Computed values

Task: estimate the HSE06 ΔSCF on r2SCAN+rVV10 geometries result for a surface Ga atom (bonded to 3 N, and to C of the adsorbate; 0.2 Å above the adsorbate-free surface's top heavy atom) beside reacted SiMe3Cl (split into C2H6ClSi (on Ga and N) and CH3 (on Ga)) on bare GaN(10-10) (coverage 1.01 per nm²) (remark: its lab check passed, but had no case like this; other products may be lower).
Answer: gallium 2p3/2 core-electron binding energy shift (ΔCEBE) from the same level in the substrate 0.41 eV

Task: estimate the PBEsol ΔSCF on r2SCAN+rVV10 geometries result for a surface Al atom (bonded to 5 O; 1.3 Å below the adsorbate-free surface's top heavy atom) beside intact adsorbed SnBr4 on hydroxyl-terminated α-Al2O3(0001) at a bridging OH coverage of 15.3 nm⁻² (adsorbate coverage of 0.73 per nm²) (remark: its lab check passed, but had no case like this; a bond of the surface opens).
Answer: aluminum 2p3/2 core-electron binding energy shift (ΔCEBE) from the same level in the substrate 0.48 eV

Task: estimate the scalar-relativistic LDA result for an isolated pair of neutral Tc and In atoms (lowest electronic state found, relative to the separate atoms) (remark: not checked against measurements).
Answer: interaction energy at a separation of 0.8 Å 581.6 eV, interaction energy at a separation of 0.9 Å 354.4 eV, interaction energy at a separation of 1 Å 225.0 eV, interaction energy at a separation of 1.1 Å 146.3 eV, interaction energy at a separation of 1.2 Å 95.76 eV and interaction energy at a separation of 1.3 Å 62.63 eV

Task: estimate the HISS result for an N dangling bond (backed by two Al and one Ga) with added H near the interface of SiO2 on the polar faces of Al0.25Ga0.75N (1.0 Å into the Al0.25Ga0.75N from interface 2, the N face, (000-1), of Al0.25Ga0.75N against SiO2) (remark: one site in one model; a lower structure may be missing; not checked against measurements).
Answer: passivation reaction energy relative to H2 molecules, with the Fermi level at Al0.25Ga0.75N midgap (negative if exothermic) -2.53 eV

Q: What does harmonic transition-state theory on rev-vdW-DF2 give for the bond-breaking step that turns adsorbed CH2CH into adsorbed C2H2 plus hydrogen adatom on Al/Ir-terminated IrAl(110) (remark: this method missed its lab check on barriers)?
A: The log10 k_fwd (s⁻¹) at 200 °C is 8.6, the log10 k_fwd (s⁻¹) at 300 °C is 9.4, the log10 k_fwd (s⁻¹) at 400 °C is 9.9 and the base-10 logarithm of the per-site reverse rate constant in s⁻¹ at 300 °C and unit coverages is 3.1.

Task: estimate the ωB97M-V/SMD//B3LYP-D4 with no outer waters result for the aqueous conversion of [In(C3H2O4)(OH)(H2O)3] (octahedral, singlet, ligand bound by 2 carboxyl O) to [In(C3H3O4)(OH)2(H2O)3] (octahedral, singlet, ligand bound by 1 carboxyl O, protonated at carboxyl O) (balanced by liquid water; ligand, in any protonation state: malonate) (remark: not checked against measurements).
Answer: standard Gibbs energy difference (products − reactants) at 25 °C 32.4 kJ/mol

Q: What does transition-state theory on r2SCAN+rVV10 give for bis(ethylcyclopentadienyl)ruthenium adsorbed on a full inhibitor layer of benzotriazole (bound by benzotriazole → C6H4N3* + ½ H2; 5.0 per nm²) on clean TiN(100) (in-plane cell area 1.78 nm²) (remark: not checked against measurements; with estimated vibrations)?
A: The kB T² d ln k_des/dT for molecular desorption at 250 °C is 0.57 eV, the log10 of the prefactor of molecular desorption in s⁻¹ at 250 °C is 18.2, the log10[k_des,mol (s⁻¹)] at 150 °C is 11.4 and the log10[k_des,mol (s⁻¹)] at 250 °C is 12.7.

Q: What does RPBE + defect scattering theory give for substitutional O (O_Rh) in the off-centre configuration in Rh2Si in Pnma (Rh site, Wyckoff 4c, nearest neighbor Si, dNN = 2.39 Å) (remark: not checked against measurements)?
A: The Δρ0,avg/c in the dilute limit is 44.5 μΩ cm per at.%.

Q: What does transition-state theory on HSE06-D3(BJ)//r2SCAN+rVV10 give for tetrakis(dimethylamido)hafnium adsorbed on a full inhibitor layer of ethanol (bound by EtOH + OH* → C2H5O* + H2O; 4.5 per nm²), less one molecule per cell, on hydroxylated monoclinic ZrO2 (-111) surface with a bridging OH density of 4.5 nm⁻² (in-plane cell area 1.33 nm²) (remark: not checked against measurements; with estimated vibrations)?
A: The kB T² d ln k_des/dT for molecular desorption at 250 °C is 1.29 eV, the log10[k_des,mol (s⁻¹)] at 150 °C is 7.3, the log10[k_des,mol (s⁻¹)] at 250 °C is 10.2 and the log10[k_des,mol (s⁻¹)] at 350 °C is 12.2.

Task: estimate the PBEsol on r2SCAN geometries result for Se replacing Mo at the peak of the γ-surface path for a 1/2[11-1] displacement on (112) in Mo in Im-3m (remark: not checked against measurements).
Answer: E_seg at the site nearest the fault plane, negative for binding -1.246 eV

Q: What does DD-PBE0 on HSE06 geometries give for an O self-interstitial (O_{i}) in hexagonal La2O3 in P-3m1 (charge +1, spin 1/2, about Ci symmetry, nucleus: La with 7 O at 2.36 to 2.73 Å, 4.73 Å from the atom with the most spin, mean of 2 alike) (remark: this charge is never the stable one; the isotropic part lacks core polarization)?
A: The isotropic part of the ¹³⁹La hyperfine tensor is 1.23 MHz and the lanthanum-139 axial hyperfine parameter b (with A∥ = a + 2b) is 0.87 MHz.

Task: estimate the HSE06 on r2SCAN geometries result for an O atom (bonded to 1 In, 2 Ga and 1 Zn; 2.74 Å from the defect) at interstitial H (charge +1; as a hydroxyl; nearest metals Ga at 2.5 Å, Ga at 2.5 Å, In at 2.7 Å, In at 2.7 Å and In at 3.0 Å) in amorphous InGaZnO4 (cooled at 3 K/ps) (remark: such values missed their lab check; a learned potential made the glass).
Answer: C_Q(¹⁷O) 1.58 MHz